{"compound": "amorphous Si50K29P21 oxide", "method": "r2SCAN+rVV10", "remark": "a learned potential made the glass; this method failed its lab check; its conductivities tend to be low", "AF thermal conductivity at 100 K [W m⁻¹ K⁻¹]": 0.330, "AF thermal conductivity at 150 K [W m⁻¹ K⁻¹]": 0.421, "AF thermal conductivity at 200 K [W m⁻¹ K⁻¹]": 0.483, "AF thermal conductivity at 250 K [W m⁻¹ K⁻¹]": 0.529, "AF thermal conductivity at 400 K [W m⁻¹ K⁻¹]": 0.615, "AF thermal conductivity at 500 K [W m⁻¹ K⁻¹]": 0.648}
{"compound": "amorphous barium zinc silicon oxide (Ba0.45Zn0.32Si0.23O1.23)", "method": "r2SCAN+rVV10", "remark": "a learned potential made the glass; this method failed its lab check; its conductivities tend to be low", "AF thermal conductivity at 100 K [W m⁻¹ K⁻¹]": 0.313, "AF thermal conductivity at 150 K [W m⁻¹ K⁻¹]": 0.374, "AF thermal conductivity at 200 K [W m⁻¹ K⁻¹]": 0.412, "AF thermal conductivity at 250 K [W m⁻¹ K⁻¹]": 0.437, "AF thermal conductivity at 400 K [W m⁻¹ K⁻¹]": 0.476, "AF thermal conductivity at 500 K [W m⁻¹ K⁻¹]": 0.489}
{"compound": "amorphous hafnium niobium oxide (Hf0.75Nb0.25O2.125)", "method": "r2SCAN+rVV10", "remark": "a learned potential made the glass; this method failed its lab check; its conductivities tend to be low", "AF thermal conductivity at 100 K [W m⁻¹ K⁻¹]": 0.403, "AF thermal conductivity at 150 K [W m⁻¹ K⁻¹]": 0.560, "AF thermal conductivity at 200 K [W m⁻¹ K⁻¹]": 0.681, "AF thermal conductivity at 250 K [W m⁻¹ K⁻¹]": 0.772, "AF thermal conductivity at 400 K [W m⁻¹ K⁻¹]": 0.922, "AF thermal conductivity at 500 K [W m⁻¹ K⁻¹]": 0.970}
{"compound": "amorphous (Hf0.56Zr0.39Ti0.05)O2", "method": "r2SCAN+rVV10", "remark": "a learned potential made the glass; this method failed its lab check; its conductivities tend to be low", "AF thermal conductivity at 100 K [W m⁻¹ K⁻¹]": 0.424, "AF thermal conductivity at 150 K [W m⁻¹ K⁻¹]": 0.597, "AF thermal conductivity at 200 K [W m⁻¹ K⁻¹]": 0.728, "AF thermal conductivity at 250 K [W m⁻¹ K⁻¹]": 0.823, "AF thermal conductivity at 400 K [W m⁻¹ K⁻¹]": 0.975, "AF thermal conductivity at 500 K [W m⁻¹ K⁻¹]": 1.02}
{"compound": "amorphous Ti-Bi-O (cation ratio Ti:Bi = 82:18)", "method": "r2SCAN+rVV10", "remark": "a learned potential made the glass; this method failed its lab check; its conductivities tend to be low", "AF thermal conductivity at 100 K [W m⁻¹ K⁻¹]": 0.433, "AF thermal conductivity at 150 K [W m⁻¹ K⁻¹]": 0.649, "AF thermal conductivity at 200 K [W m⁻¹ K⁻¹]": 0.809, "AF thermal conductivity at 250 K [W m⁻¹ K⁻¹]": 0.923, "AF thermal conductivity at 400 K [W m⁻¹ K⁻¹]": 1.11, "AF thermal conductivity at 500 K [W m⁻¹ K⁻¹]": 1.16}
{"compound": "amorphous Sb-Se (46 at.% Se, balance Sb)", "method": "r2SCAN+rVV10", "remark": "a learned potential made the glass; this method failed its lab check; its conductivities tend to be low", "AF thermal conductivity at 100 K [W m⁻¹ K⁻¹]": 0.174, "AF thermal conductivity at 150 K [W m⁻¹ K⁻¹]": 0.184, "AF thermal conductivity at 200 K [W m⁻¹ K⁻¹]": 0.188, "AF thermal conductivity at 250 K [W m⁻¹ K⁻¹]": 0.190, "AF thermal conductivity at 400 K [W m⁻¹ K⁻¹]": 0.193, "AF thermal conductivity at 500 K [W m⁻¹ K⁻¹]": 0.193}
{"compound": "amorphous Te-Ge (29 at.% Ge, balance Te)", "method": "r2SCAN+rVV10", "remark": "a learned potential made the glass; this method failed its lab check; its conductivities tend to be low", "AF thermal conductivity at 100 K [W m⁻¹ K⁻¹]": 0.124, "AF thermal conductivity at 150 K [W m⁻¹ K⁻¹]": 0.128, "AF thermal conductivity at 200 K [W m⁻¹ K⁻¹]": 0.130, "AF thermal conductivity at 250 K [W m⁻¹ K⁻¹]": 0.130, "AF thermal conductivity at 400 K [W m⁻¹ K⁻¹]": 0.131, "AF thermal conductivity at 500 K [W m⁻¹ K⁻¹]": 0.131}
{"compound": "amorphous Zn60In24W16 oxide", "method": "r2SCAN+rVV10", "remark": "a learned potential made the glass; this method failed its lab check; its conductivities tend to be low", "AF thermal conductivity at 100 K [W m⁻¹ K⁻¹]": 0.415, "AF thermal conductivity at 150 K [W m⁻¹ K⁻¹]": 0.534, "AF thermal conductivity at 200 K [W m⁻¹ K⁻¹]": 0.614, "AF thermal conductivity at 250 K [W m⁻¹ K⁻¹]": 0.668, "AF thermal conductivity at 400 K [W m⁻¹ K⁻¹]": 0.752, "AF thermal conductivity at 500 K [W m⁻¹ K⁻¹]": 0.778}
{"compound": "amorphous Se-Te-Si (31 at.% Te and 29 at.% Si, balance Se)", "method": "r2SCAN+rVV10", "remark": "a learned potential made the glass; this method failed its lab check; its conductivities tend to be low", "AF thermal conductivity at 100 K [W m⁻¹ K⁻¹]": 0.104, "AF thermal conductivity at 150 K [W m⁻¹ K⁻¹]": 0.112, "AF thermal conductivity at 200 K [W m⁻¹ K⁻¹]": 0.117, "AF thermal conductivity at 250 K [W m⁻¹ K⁻¹]": 0.120, "AF thermal conductivity at 400 K [W m⁻¹ K⁻¹]": 0.124, "AF thermal conductivity at 500 K [W m⁻¹ K⁻¹]": 0.126}
{"compound": "amorphous magnesium zinc gallium hafnium oxide (Mg0.29Zn0.29Ga0.23Hf0.19O1.305)", "method": "r2SCAN+rVV10", "remark": "a learned potential made the glass; this method failed its lab check; its conductivities tend to be low", "AF thermal conductivity at 600 K [W m⁻¹ K⁻¹]": 0.931}
{"compound": "amorphous niobium lanthanum titanium silicon oxide (Nb0.61La0.17Ti0.12Si0.1O2.22)", "method": "r2SCAN+rVV10", "remark": "a learned potential made the glass; this method failed its lab check; its conductivities tend to be low", "AF thermal conductivity at 100 K [W m⁻¹ K⁻¹]": 0.388, "AF thermal conductivity at 150 K [W m⁻¹ K⁻¹]": 0.530, "AF thermal conductivity at 200 K [W m⁻¹ K⁻¹]": 0.630, "AF thermal conductivity at 250 K [W m⁻¹ K⁻¹]": 0.703, "AF thermal conductivity at 400 K [W m⁻¹ K⁻¹]": 0.827, "AF thermal conductivity at 500 K [W m⁻¹ K⁻¹]": 0.868}
{"compound": "amorphous Si85Al15 oxynitride with 50% N", "method": "r2SCAN+rVV10", "remark": "a learned potential made the glass; this method failed its lab check; its conductivities tend to be low", "AF thermal conductivity at 100 K [W m⁻¹ K⁻¹]": 0.464, "AF thermal conductivity at 150 K [W m⁻¹ K⁻¹]": 0.727, "AF thermal conductivity at 200 K [W m⁻¹ K⁻¹]": 0.926, "AF thermal conductivity at 250 K [W m⁻¹ K⁻¹]": 1.08, "AF thermal conductivity at 400 K [W m⁻¹ K⁻¹]": 1.34, "AF thermal conductivity at 500 K [W m⁻¹ K⁻¹]": 1.44}